Calculated properties

## Sn4S4Te3Se (P3m1)
PET-MAD-S 1.6+D3(BJ) (machine-learned potential) results
softest optical mode frequency at q = 0 (negative if unstable): 63.96 cm^-1